[DFT (PBEsol)] Zr4TiC5 (space group C2/m), neutral C vacancy (next to 1 Ti and 5 Zr), 30-atom cell (remark: doubtful): average DOS within approximately ±0.4 eV of the Fermi level = 0.208 states/eV per atom